Within PBEsol, O replacing N (O_{N}) (site 1 of 3) in CN3Nb3W (P3m1) (1 out of 12) is found to have a D(E) averaged from about 0.4 eV below to about 0.4 eV above EF of 0.122 states/eV per atom.